Q: What does r2SCAN give for monoclinic CaIrInSn [C2/m, monoclinic]?
A: The mean Bader charge (Ca) is 1.40 e, the mean Bader charge (Ir) is -1.61 e, the mean Bader charge (In) is 0.08 e and the mean Bader charge (Sn) is 0.14 e.

Q: What does r2SCAN give for monoclinic CrNb₂Se₄ [C2/m, monoclinic]?
A: The mean Bader charge (Cr) is 1.15 e, the mean Bader charge (Nb) is 1.29 e and the mean Bader charge (Se) is -0.93 e.

Task: estimate the r2SCAN result for monoclinic Ti₂PtGe₂ [C2/m, monoclinic].
Answer: mean Bader charge (Ti) 1.38 e, mean Bader charge (Pt) -1.55 e and mean Bader charge (Ge) -0.61 e

Q: What does r²SCAN+rVV10 give for triclinic CsHg₂InCl₈ [P1̄, triclinic]?
A: The mean Bader charge (Cs) is 0.89 e, the mean Bader charge (Hg) is 0.91 e, the mean Bader charge (In) is 1.73 e and the mean Bader charge (Cl) is -0.56 e.

Task: estimate the r2SCAN result for trigonal BaSrZn₂In₂ [P3̄m1, trigonal].
Answer: mean Bader charge (Ba) 1.24 e, mean Bader charge (Sr) 1.30 e, mean Bader charge (Zn) -0.53 e and mean Bader charge (In) -0.74 e

Q: What does r2SCAN give for orthorhombic MnCo₄Ga₃ [Pmmm, orthorhombic]?
A: The mean Bader charge (Mn) is 0.55 e, the mean Bader charge (Co) is -0.33 e and the mean Bader charge (Ga) is 0.26 e.

Task: estimate the r2SCAN result for LuVO4 [Cmcm].
Answer: mean Bader charge (Lu) 2.29 e, mean Bader charge (V) 2.28 e and mean Bader charge (O) -1.14 e

Q: What does r²SCAN+rVV10 give for rhombohedral K₄Y₃SbSe₈ [R3̄m, rhombohedral]?
A: The mean Bader charge (K) is 0.79 e, the mean Bader charge (Y) is 1.97 e, the mean Bader charge (Sb) is 1.10 e and the mean Bader charge (Se) is -1.28 e.

Task: estimate the r²SCAN+U result for monoclinic CuZn₂TeO₆ [P2₁/c, monoclinic].
Answer: mean Bader charge (Cu) 1.26 e, mean Bader charge (Zn) 1.39 e, mean Bader charge (Te) 3.42 e and mean Bader charge (O) -1.24 e

Task: estimate the r2SCAN result for tetragonal ordered Hf₀.₅Zr₀.₅Zn [P4/mmm, tetragonal].
Answer: mean Bader charge (Hf) 1.04 e, mean Bader charge (Zr) 1.11 e and mean Bader charge (Zn) -1.08 e

Q: What does r2SCAN give for orthorhombic TbCoC₂ [Amm2, orthorhombic]?
A: The mean Bader charge (Tb) is 1.78 e, the mean Bader charge (Co) is 0.14 e and the mean Bader charge (C) is -0.96 e.

Task: estimate the r²SCAN+rVV10 result for NiC2N2H4S4 [P21/c].
Answer: mean Bader charge (Ni) 0.58 e, mean Bader charge (C) 0.21 e, mean Bader charge (N) -1.31 e, mean Bader charge (H) 0.47 e and mean Bader charge (S) -0.07 e

Task: estimate the r2SCAN result for orthorhombic NiBi [Cmcm, orthorhombic].
Answer: mean Bader charge (Ni) -0.20 e and mean Bader charge (Bi) 0.20 e

Task: estimate the r²SCAN+rVV10 result for monoclinic Tl₃SBr [C2/m, monoclinic].
Answer: mean Bader charge (Tl) 0.55 e, mean Bader charge (S) -0.97 e and mean Bader charge (Br) -0.67 e

Task: estimate the r2SCAN result for tetragonal Pd₆Ga₂Al [P4₂/mnm, tetragonal].
Answer: mean Bader charge (Pd) -0.56 e, mean Bader charge (Ga) 0.65 e and mean Bader charge (Al) 2.06 e

Task: estimate the r2SCAN result for rhombohedral Pt₂AgIn₄ [R3̄m, rhombohedral].
Answer: mean Bader charge (Pt) -1.22 e, mean Bader charge (Ag) -0.18 e and mean Bader charge (In) 0.66 e

Q: What does r2SCAN give for monoclinic V₄CrAl [C2/m, monoclinic]?
A: The mean Bader charge (V) is 0.16 e, the mean Bader charge (Cr) is -0.58 e and the mean Bader charge (Al) is -0.04 e.

Task: estimate the r2SCAN result for Cs2KNa2ReO6 [C2/m].
Answer: mean Bader charge (Cs) 0.84 e, mean Bader charge (K) 0.85 e, mean Bader charge (Na) 0.87 e, mean Bader charge (Re) 3.08 e and mean Bader charge (O) -1.22 e

Task: estimate the r2SCAN result for orthorhombic Sc₃Pt₃Zn [Cmcm, orthorhombic].
Answer: mean Bader charge (Sc) 1.65 e, mean Bader charge (Pt) -1.72 e and mean Bader charge (Zn) 0.22 e

Task: estimate the r2SCAN result for Sr3TeO4Br2 [Amm2].
Answer: mean Bader charge (Sr) 1.61 e, mean Bader charge (Te) 2.27 e, mean Bader charge (Br) -0.83 e and mean Bader charge (O) -1.36 e

Task: estimate the r²SCAN+U result for monoclinic CaMn(PO₄)₂ [C2/m, monoclinic].
Answer: mean Bader charge (Ca) 1.70 e, mean Bader charge (Mn) 2.13 e, mean Bader charge (P) 3.88 e and mean Bader charge (O) -1.45 e

Q: What does r2SCAN give for orthorhombic LiBaErS₃ [Cmcm, orthorhombic]?
A: The mean Bader charge (Li) is 0.86 e, the mean Bader charge (Ba) is 1.51 e, the mean Bader charge (Er) is 1.96 e and the mean Bader charge (S) is -1.45 e.

Q: What does r2SCAN give for rhombohedral Sc₈As₃NS₃ [R3̄m, rhombohedral]?
A: The mean Bader charge (Sc) is 1.60 e, the mean Bader charge (As) is -1.89 e, the mean Bader charge (N) is -2.06 e and the mean Bader charge (S) is -1.68 e.

Q: What does r2SCAN give for orthorhombic Y₃Ge₂Se [Immm, orthorhombic]?
A: The mean Bader charge (Y) is 1.72 e, the mean Bader charge (Ge) is -1.85 e and the mean Bader charge (Se) is -1.48 e.

Task: estimate the r2SCAN result for YScHf [Cmcm].
Answer: mean Bader charge (Y) 0.08 e, mean Bader charge (Sc) 1.15 e and mean Bader charge (Hf) -1.22 e

Task: estimate the r²SCAN+rVV10 result for C10H12Cl2O4 [P21/c].
Answer: mean Bader charge (C) 0.42 e, mean Bader charge (H) 0.10 e, mean Bader charge (O) -1.18 e and mean Bader charge (Cl) -0.32 e

Q: What does r2SCAN give for cubic NpIn₇ [Fm3̄m, cubic]?
A: The mean Bader charge (Np) is 1.09 e and the mean Bader charge (In) is -0.16 e.

Q: What does r2SCAN give for orthorhombic La₂GdMg₃Pt₂Au [Amm2, orthorhombic]?
A: The mean Bader charge (La) is 1.36 e, the mean Bader charge (Gd) is 1.47 e, the mean Bader charge (Mg) is 1.36 e, the mean Bader charge (Pt) is -2.55 e and the mean Bader charge (Au) is -3.18 e.

Task: estimate the r²SCAN+rVV10 result for CsErS2 [P63/mmc].
Answer: mean Bader charge (Cs) 0.78 e, mean Bader charge (Er) 1.98 e and mean Bader charge (S) -1.38 e

Q: What does r2SCAN give for monoclinic CoRuAs₄ [P2/m, monoclinic]?
A: The mean Bader charge (Co) is 0.17 e, the mean Bader charge (Ru) is 0.03 e and the mean Bader charge (As) is -0.05 e.

Task: estimate the r²SCAN+U result for Np2O2Cl5 [C2/m].
Answer: mean Bader charge (Np) 2.57 e, mean Bader charge (O) -1.03 e and mean Bader charge (Cl) -0.61 e

Q: What does r²SCAN+U give for Na5CoF8 [Cmmm]?
A: The mean Bader charge (Na) is 0.90 e, the mean Bader charge (Co) is 1.97 e and the mean Bader charge (F) is -0.81 e.